Q: What does r²SCAN+U give for Co4CaBaO7 in P1, triclinic?
A: The atomic volume is 14 Å^3/atom.